Calculated properties

[DFT-HSE06] PtPbSe [P2_13]: computed electronic band gap = 0.15 eV
[DFT-r2SCAN] caesium superoxide [C2/m]: relative area of the {001} form in the equilibrium morphology = 0.0 %